Computed values

* clean Si(100)-p(2×2) buckled-dimer surface after addition of 3.4 HBr per nm², recoil ejection of SiBr from the surface, COM kick to SiBr along the outward normal, E_recoil = 19.03 eV, 3 Si-Si bonds to slab, group's Si at depth 2.07 Å from topmost atom, A_cell = 1.18 nm², T = 0 K, one run: r²SCAN molecular dynamics restoring force on the SiBr group at t = 9.03 fs 3.37 eV/Å, restoring force on the SiBr group at t = 18.41 fs 4.55 eV/Å, restoring force on the SiBr group at t = 28.05 fs 3.92 eV/Å, restoring force on the SiBr group at t = 38.02 fs 2.67 eV/Å, restoring force on the SiBr group at t = 50.14 fs 1.67 eV/Å, restoring force on the SiBr group at t = 61 fs 1.70 eV/Å